First-principles data

a free-standing (100) film of 6 cation layers cut from antipolar orthorhombic (Pbca) Hf0.5Zr0.5O2 (indexed on a 10.0 × 5.2 × 5.1 Å cell, Hf and Zr in alternate planes, with 2 NH3 taken up on each face per 27 Å² cell) was studied in LDA on r2SCAN+rVV10 geometries (remark: not checked against measurements; the bare film is only metastable), where its energy change from the bare film (per NH3 taken up, negative if favorable) equals -1.649 eV.

Within LC-ωPBE-D3(BJ)/SMD//B3LYP-D4, the cleavage of the Si–O bond by H3PO4 in water for the Si(OSiH3)(OH)2-OSiH3 cluster model of SiO2 (associative attack at 1 molar etchant, with 6 more water molecules included explicitly) (remark: this method missed its lab check; the change with temperature is unreliable) is found to have a log10 of the Eyring rate per bond in s⁻¹ (80 °C, 1 mol/L of etchant) of 0.2 and a log10 of the Eyring rate per bond in s⁻¹ (160 °C, 1 mol/L of etchant) of 0.4.

Within r2SCAN molecular dynamics, the recoil ejection of H2O from the surface of hydroxylated monoclinic ZrO2(-111), with 2.3 terminal OH, 2.3 bridging OH and 2.3 H2O per nm² (individual trajectory after a 1.494 eV surface-normal kick toward the vacuum on H2O as a whole, linked to the slab by 1 O–Zr bond, its O located 0.23 Å below the uppermost atom, 1.33 nm² cell at 0 K) (remark: may be off, as the trajectory didn't conserve energy well) is found to have a greatest force pulling the H2O back of 0.97 eV/Å, a rise of the H2O at the greatest force of 0.50 Å, an angle of its flight from the normal (as the H2O comes clear) of 22 degrees, a kinetic energy of its lateral motion (as the H2O comes clear) of 0.04 eV, a kinetic energy of its rotation and vibration (as the H2O comes clear) of 0.00 eV and a kinetic energy of the slab (as the H2O comes clear) of 0.08 eV.

Within transition-state theory with Eckart tunneling on ωB97M-V//ωB97X-D3(BJ), the protonolysis reaction NbF5(g) + PH3(g) → Nb(PH2)F4(g) + HF(g) (remark: this method missed its lab check on rates) is found to have a log10 of the rate constant in cm³ molecule⁻¹ s⁻¹ (100 °C, high-pressure limit) of -30.7, a log10 of the rate constant in cm³ molecule⁻¹ s⁻¹ (200 °C, high-pressure limit) of -27.0, a log10 of the rate constant in cm³ molecule⁻¹ s⁻¹ (300 °C, high-pressure limit) of -24.5 and a log10 of the rate constant in cm³ molecule⁻¹ s⁻¹ (400 °C, high-pressure limit) of -22.7.

Within TASK on r2SCAN geometries, 3C-SiC (F-43m) with Tl on 1.56% of the C sites (7.6×10²⁰ cm⁻³) (periodic array of neutral dopants, at the undoped r2SCAN lattice, no spin-orbit coupling) (remark: not checked against measurements) is found to have a dopant scattering potential for holes (rms matrix element times cell volume, between states 0.62 Å⁻¹ apart and 0.14 eV from the band edge) of 25 eV Å³.

the aqueous cleavage of the Si-O bond of SiF2-O in the ring SiF2O(SiH2O) (a cluster model of strained SiO2) by F⁻ (3 further explicit waters, etchant at 1 mol/L, associative path) was studied in PBE0-D3(BJ)/SMD//B3LYP-D4 (remark: this method missed its lab check; rough, as its top isn't a saddle), where its Gibbs energy barrier at 25 °C (largest rise from the reactants or any minimum reached first) equals 35.8 kJ/mol and its log10 of the Eyring rate per bond in s⁻¹ (25 °C, 1 mol/L of etchant) equals 6.5.

A Mo interstitial in trigonal tellurium in P3121 was studied in HSE06 (remark: an unsure finite-size correction; a lower state may be missing; a charge may not be stable; this method missed its lab check on levels), where its emission width at 300 K (electron capture at charge +2) equals 0.18 eV.

An In atom (bonded to 6 O at 2.13 to 2.28 Å) in In-Ga-Zn oxide (amorphous, 2:1:2 metal atomic ratio) (defect-free, melt-quenched sample 6) was studied in r²SCAN (remark: such values missed their lab check, which had only other elements; a learned potential made the glass), where its quadrupole coupling C_Q of ¹¹⁵In equals -101 MHz and its field-gradient asymmetry η equals 0.48.

Ca-site Au in calcium difluoride (CaF2) in Fm-3m (optimal growth conditions for doping, Au at 0 eV and Ca at -9.34 eV on a chemical-potential scale where the pure elements are 0) was studied in r2SCAN with HSE06 band edges (remark: an unsure finite-size correction; not checked against measurements), where its formation energy with Fermi level at valence band top (charge +3) equals -2.77 eV, its formation energy with Fermi level at valence band top (charge -3) equals 19.52 eV and its formation energy with Fermi level at valence band top (charge -4) equals 29.47 eV.

Within DD-RSH-CAM, Al-site Na in wurtzite aluminium nitride (remark: a further charge may be stable) is found to have a highest stable charge of 1 e and a lowest stable charge of -2 e.

Within rev-vdW-DF2, Ag_5 on β-Si3N4(10-10) (4.5 NH2 nm⁻² and 4.5 NH nm⁻²) (adsorption only, no surface reaction) (remark: the same calculation in r2SCAN+rVV10 missed its lab check) is found to have an energy of the heaped or upright form less the flat-lying form of 0.09 eV.

Within HSE06, the C-Sn pair (C(O)–Sn(Ga)) in β-gallium sesquioxide in C2/m (charge 0, spin 1/2, on the Ga site with 6 O at a mean 2.00 Å and the O site with 3 Ga at a mean 1.87 Å, about Cs symmetry, nucleus: O with 3 Ga at 1.86 to 1.95 Å, 2.99 Å from the atom with the most spin, mean of 2 alike) (remark: this charge is never the stable one) is found to have a net p spin on the atom (in its PAW sphere) of 0.010 electrons.

Within HSE06 on r2SCAN geometries, the recoil ejection of O from the surface of bare bixbyite In2O3(111) (θ = 50° from the outward normal, φ random over open azimuths, highest atom O with 3 O-In surface bonds, 1.78 nm² cell, T = 0 K) (remark: not checked against measurements; not converged with the k-mesh) is found to have a frozen-atom removal energy (to take neutral O far away with every atom frozen) of 5.80 eV.

the loss of one H atom from adsorbed CH3CH(CH3)OH to the Ir(111) surface, leaving CH3CH(CH2)OH* and H*, at a CO precoverage of 7.8 per nm² (A = 1.03 nm²) was studied in RPBE//rev-vdW-DF2 (remark: the layer rearranges into a higher form than its reference, and a lower one may exist), where its energy of the transition state relative to the gas-phase reactant equals 2.37 eV and its energy of the transition state less that on the clean surface, both relative to the gas equals 1.43 eV.

Within PBEsol, GeTe in R3m (polar rhombohedral structure, in shear on (01-1-1) along [10-11], other stresses relaxed) (remark: the same calculation in r2SCAN missed its lab check; the functionals may not fail in the same way; the crystal gives way abruptly) is found to have an ideal shear strength (first peak of the true stress) of 0.35 GPa.

metallic silver (Ag) in Fm-3m (under (110)[001] shear, all other stress components relaxed) was studied in r²SCAN, where its lowest phonon frequency (over a small supercell's wavevectors without the translations, negative if imaginary, at 14% shear strain) equals 1.00 THz.

Within LAK on r2SCAN geometries, a Zn atom (bonded to 4 O; 3.85 Å from the defect) at interstitial H (charge -1; as H on metal; nearest metals Zn at 1.6 Å, In at 1.9 Å, Ga at 2.5 Å, Ga at 3.0 Å and Ga at 3.4 Å) in In-Ga-Zn oxide (amorphous, 1:1:2 metal atomic ratio) (remark: such values missed their lab check; a learned potential made the glass; usually not the lowest form at this charge; includes a lasting rearrangement of the glass) is found to have a quadrupole coupling C_Q of ⁶⁷Zn of 21.7 MHz.

Within HSE06, a Ga DB (N_3 back-bonds) with added H, Si3N4 on polar GaN, near-interface (Ga-face GaN(0001)/Si3N4, interface no. 1, 0.6 Å on the GaN side) (remark: one site in one model; a lower structure may be missing; not checked against measurements) is found to have a passivation reaction energy (negative if exothermic) exchanging atoms with H2 molecules (Fermi level at mid-gap of GaN) of -0.11 eV.

An O atom (bonded to 2 Ga and 1 Zn; 3.01 Å from the defect) at an O vacancy with one H 4.0 Å away (charge -1; as H on metal; the missing O was bonded to 2 In and 1 Ga; the metals nearest to the vacant site are Zn at 1.7 Å, In at 2.0 Å, In at 2.5 Å, Zn at 3.0 Å and Ga at 3.5 Å) in amorphous InGaZnO4 (cooled at 270 K/ps) was studied in LAK on r2SCAN geometries (remark: such values missed their lab check; a learned potential made the glass; it may ionize in a larger cell; metals trap two of the electrons, and in HSE06 such forms are almost never as stable as charge +1; the sign means little, as η is near 1), where its quadrupole coupling C_Q of ¹⁷O equals 2.94 MHz.

An In atom (bonded to 5 O; to 6 O without the defect; 3.77 Å from the defect) at an O vacancy holding one H (charge +1; as H on metal; the missing O was bonded to 4 In; nearest metals In at 1.9 Å, In at 2.3 Å, In at 2.6 Å, In at 2.8 Å and In at 3.3 Å) in amorphous oxide of In and Ga in the atomic ratio 3:1 was studied in HSE06 on r2SCAN geometries (remark: such values missed their lab check, which had only other elements; a learned potential made the glass), where its quadrupole coupling C_Q of ¹¹⁵In equals -192 MHz.

The recoil ejection of F from the surface of initially clean Mo(100) with 2.5 F atoms added per nm² (5.9 eV F recoil perpendicular to and away from the surface, outermost site, 2 F–Mo surface bonds, cell area 0.79 nm², 0 K, one run) was studied in r2SCAN molecular dynamics (remark: the fragment may still share charge with the slab where its flight was stopped), where its greatest force pulling the F back equals 2.73 eV/Å, its rise of the F at the greatest force equals 0.54 Å, its angle of its flight from the normal (as the F comes clear) equals 4 degrees, its kinetic energy of its lateral motion (as the F comes clear) equals 0.01 eV, its kinetic energy of the slab (as the F comes clear) equals 0.04 eV and its largest displacement in the slab (as the F comes clear) equals 0.07 Å.

Within PBEsol, the band of the antisymmetric deformation of CH3 bonded to Si (6 modes per cell) at the reacting site before the step O-SiMe3* + InMe3 → O-InMe2* + SiMe4 (earlier: SiMe3(NMe2) binds at O-H and loses NMe2 as HNMe2) on hydroxylated (101) face of α-cristobalite SiO2 with 4.9 OH nm⁻² present as single silanols (simulation cell of 1.6 nm²) (remark: not checked against measurements) is found to have an infrared intensity (per cell, field normal to the surface) of 11 km/mol.

the dissociation of adsorbed HCOOH to adsorbed HCO and OH on the Ru(10-15) surface with C2H5 preadsorbed at a coverage of 5.9 nm⁻² (A = 1.35 nm²) was studied in rev-vdW-DF2 (remark: this method missed its lab check on clean surfaces' barriers; the layer rearranges into a higher form than its reference, and a lower one may exist; the layer rearranges into a lower form than its reference; the layer has a lower arrangement that the search missed; the barrier may be too high, as the path starts above the reactants' lowest state; the search may have missed a lower arrangement of the layer), where its reverse activation barrier from the separately adsorbed products equals 1.39 eV.

The etch reaction Fe(s) + CH3COOH(g) → Fe(CH3COO)(g) + 0.5 H2(g) of elemental Fe in bulk form in Im-3m was studied in rev-vdW-DF2//r2SCAN+rVV10 (remark: only r2SCAN+rVV10 has a lab check's verdict), where its overall reaction energy per atom removed equals 3.82 eV.